First-principles data

amorphous In2O3, In atom (with a share of the trapped electrons; neighbours O at 2.08, 2.22 and 2.26 Å; nearest metal In at 2.93 Å; 3.18 Å from the defect) at interstitial H (charge -1; as a hydroxyl; nearest metals In at 2.4 Å, In at 2.6 Å, In at 2.6 Å, In at 2.9 Å and In at 2.9 Å) | LAK ΔSCF on r2SCAN geometries (remark: not checked against measurements; a learned potential made the glass; it may ionize in a larger cell; metals trap two of the electrons, and in HSE06 such forms are almost never as stable as charge +1; includes a lasting rearrangement of the glass; without the cell's charged background, about 0.2 eV higher per unit of positive charge) | ΔEB(In 3d) with respect to the pristine-film In average -0.29 eV
otherwise uncovered GaP(110), reaction CH3* + H* → CH4(g) (recombinative desorption) at two top atoms that face each other across a trough (Ga-CH3 and P-H), simulation cell of area 1.25 nm² | HSE06-D3(BJ)//r2SCAN+rVV10 (remark: not checked against measurements) | energy of the separated products relative to the initial state -0.22 eV | reaction energy to the bound products, pre-desorption -0.45 eV | desorption energy of the gaseous byproduct 0.23 eV
amorphous Ga-Zn oxide (Ga:Zn = 1:5), O atom (neighbours Zn at 1.95 Å (which has 3 O), Zn at 1.97 Å (4 O), Zn at 2.02 Å (4 O), Zn at 2.02 Å (4 O); 2.99 Å from the defect) at an O vacancy (charge 0; the missing O was bonded to 2 Ga and 1 Zn; nearest metals Ga at 1.5 Å, Ga at 1.5 Å, Zn at 2.1 Å, Zn at 3.0 Å and Zn at 3.4 Å) | LAK on r2SCAN geometries (remark: such values missed their lab check; a learned potential made the glass) | ¹⁷O quadrupolar coupling constant C_Q 2.63 MHz | asymmetry parameter η of the electric field gradient tensor 0.59
4-atom Al cluster on the clean TiSi2 (C54) (001) surface, most stable flat-lying geometry | r2SCAN+rVV10 (remark: the thin slab distorts; the surface is metastable, as it has a lower form) | shortest Al-Al distance in the cluster 2.54 angstrom | shortest interatomic distance to Si in the surface 2.39 angstrom | cluster net spin magnetic moment from Hirshfeld analysis 0.0 μB | adhesion energy relative to the free cluster frozen in its supported geometry (positive = bound) 9.32 eV
amorphous indium gallium zinc oxide with an atomic ratio of In:Ga:Zn = 1:3:6, O atom (bonded to 1 Ga and 3 Zn at 1.87 to 2.11 Å), quenched structure 7, no defects | r2SCAN with semicore states (remark: such values missed their lab check; a learned potential made the glass) | ¹⁷O quadrupolar coupling constant C_Q 2.70 MHz
formation of SiH2N(C(CH3)(NCH(CH3)2))(CH(CH3)2)* and H* from SiH3N(C(CH3)(NCH(CH3)2))(CH(CH3)2)* on the (0001) surface of cobalt | optB88-vdW//rev-vdW-DF2 (remark: not checked against measurements; a lower, chelated state may have been missed) | ΔE_rxn (species adsorbed separately) -2.10 eV
complexation equilibrium [Ce(C2O4)(H2O)6]²⁺ + C2O4²⁻ ⇌ [Ce(C2O4)2(H2O)5] + H2O in water, ligand, in any protonation state: oxalate | PBE0-D3(BJ)/SMD//B3LYP-D4 with 12 explicit outer waters (remark: the same calculation in ωB97M-V/SMD missed its lab check; the method's mean absolute error on like measurements is 3.3 log units) | log K for binding at 25 °C 7.5
wurtzite GaN in P63mc, Pt on Ga's site, charge +2, spin 1/2, about Cs symmetry, nucleus: N with 4 Ga at 1.92 to 1.96 Å, 4.91 Å from the atom with the most spin, mean of 2 alike | DD-PBE0 on HSE06 geometries | ¹⁴N isotropic hyperfine coupling constant 3.44 MHz | nitrogen-14 anisotropic hyperfine parameter (A∥ − a)/2 1.37 MHz | ¹⁴N NQCC 0.18 MHz | atomic spin population (Voronoi partitioning) 0.025 electrons